First-principles data

Q: What does rev-vdW-DF2 give for ordered PdSe0.5S1.5 (Pc) (biaxially strained by -0.8% in the (001) plane)?
A: The longest distance from S to its first shell of neighbours is 2.341 Å and the strain normal to the (001) plane is 0.245 %.